Calculated properties

InPt₆ (space group No. 148)
functional: WC
remark: doubtful: it includes the strain energy of another functional's geometry
energy of formation: 0.0 eV/atom

ordered ScIn₀.₅Ga₀.₅O₃ (space group No. 146), uniaxial [112̄0] strain of +0.75%
functional: GGA-PBEsol
remark: doubtful
hole mass (harmonic mean over directions): 1.955 m_e

rock salt mercury selenide, I4/mmm starting geometry
functional: DFT-LDA
density of states within about 0.2 eV of the Fermi level: 0.508 states/eV per atom
mean Fermi velocity: 7.142 10⁵ m/s
energy relative to the rocksalt structure: 0.00 meV/atom

AlFeMnMo (space group No. 216)
functional: r²SCAN+SOC
theoretical band gap: 0.0 eV

ZrScP₂ (space group No. 74)
functional: r2SCAN meta-GGA
energy of formation: -1.6 eV/atom

CdPu₃ (space group No. 99)
functional: GGA-PBEsol
remark: doubtful
largest spin moment on one atom: 3.877 μB

NbTiC (space group No. 156), ordering with P3m1 symmetry, 25% of pairs unlike
functional: SOGGA11
energy of formation: -0.7 eV/atom

Nb₇Ta₄ (space group No. 2), -1% isotropic strain within the (001) plane
functional: r2SCAN meta-GGA
lattice constant a: 2.840 Å
lattice constant b: 7.118 Å
lattice constant c: 9.899 Å
density: 11.58 g/cm³
mean distance to the nearest neighbour: 2.825 Å
shortest distance from Nb to its first shell of neighbours: 2.803 Å

Sn₂NiBa (space group No. 63)
functional: GGA-PBEsol
remark: without LO-TO splitting
top optical phonon: 207 cm-1

AgCsO₂ (space group No. 47)
functional: HSE06 hybrid DFT
density: 5.681 g/cm³
mean distance to the nearest neighbour: 2.303 Å
lattice constant a: 3.141 Å
lattice constant b: 4.117 Å
lattice constant c: 6.165 Å
mean distance from the Cs site to its 10 nearest neighbours: 3.154 Å

Cs2AuSb (space group Cmcm)
functional: HSE06 hybrid DFT
remark: doubtful: it includes the strain energy of another functional's geometry
energy of formation: -0.6 eV/atom

BiCaSe₂Br (space group No. 12)
functional: MACE-MPA-0 (machine-learned potential)
remark: without LO-TO splitting
top optical phonon: 219 cm-1

K2CdSnI6 (space group R3), -1% biaxial strain in the (0001) plane
functional: GLLB-SC
mean electron mass: 0.36 m_e

ZrTiVN3 (space group P3m1), -1.5% biaxial strain in the (11-20) plane
functional: r2SCAN meta-GGA
volume: 10 Å³/atom

BiSn₄Cu₂Ni₆Sb (space group No. 1)
functional: r2SCAN meta-GGA
density of states within about 0.4 eV of the Fermi level: 0.447 states/eV per atom

Al₂GaN₃ (space group No. 44)
functional: TASK
mean electron mass: 0.37 m_e

ordered Rb₀.₅Li₁.₅S (space group No. 12)
functional: GGA-PBEsol
remark: doubtful
hole mass (harmonic mean over directions): 1.140 m_e

Ru₃Se₄ (space group No. 166)
functional: TM
density of states within about 0.2 eV of the Fermi level: 1.173 states/eV per atom

Sc4P3S (space group Cmmm), +1.6% biaxial strain in the (100) plane
functional: DFT-LDA
density of states within about 0.2 eV of the Fermi level: 0.217 states/eV per atom
energy relative to the unstrained cell: 6.269 meV/atom
mean in-plane stress, positive in tension: 3.501 GPa

C8H18N2O4 (space group C2/m), at 1 GPa
functional: optB86b-vdW
remark: doubtful
hole mass (harmonic mean over directions): 3.876 m_e

Hf₂WSi₂C₅ (space group No. 160)
functional: PET-OMAD-S (machine-learned potential)
elastic constant C44: 27.52 GPa
Poisson's ratio (Hill average): 0.359
longitudinal speed of sound in a polycrystal: 5.547 km/s
transverse speed of sound in a polycrystal: 2.600 km/s
elastic Debye temperature: 371.0 K

GaBi₂S₄Cl (space group No. 12), at 1.5 gigapascals
functional: GGA-PBEsol
remark: doubtful: it relaxed to a cell whose proportions differ from the given one's by over 8%
volume: 21 Å³/atom

rutile niobium dioxide
functional: r2SCAN meta-GGA
density: 5.873 g/cm³
mean distance to the nearest neighbour: 2.006 Å
lattice constant a: 4.943 Å
lattice constant c: 2.891 Å
shortest distance from Nb to another atom: 2.006 Å
experimental value: density = 5.9 g/cm³ (rutile type), a = 4.84 Å (rutile)

krypton (space group No. 194), at 8 gigapascals
functional: RS-DDH+SOC
theoretical band gap: 10.8 eV
experimental value: Kr (solid, Fm-3m) at ambient pressure: band gap = 11.7 eV (20 K, optical absorption)